Calculated properties

## V2Cu2CaO8 in P2_1/c, (10-2) surface plane
r2SCAN meta-GGA results
surface energy: 0.65 J/m²

## Gd2ZrO5 in C2/c, (310) surface
r2SCAN meta-GGA results
surface energy: 0.98 J/m²

## AlFe3Y2 in R-3m, (11-23) surface plane
r2SCAN meta-GGA results
surface energy: 1.46 J/m²

## PbTl5 in Cmmm, (021) surface plane
r2SCAN meta-GGA results
surface energy: 0.36 J/m²